Computed values

* C10H8Cl2CuI2N2 in P-1, +1.5% uniaxial strain along [100], other dimensions held: HSEsol (remark: doubtful) CBM effective mass 2.78 m_e
* La4PdO8 in Cmmm: PBEsol+U calculated min. direct gap 1.257 eV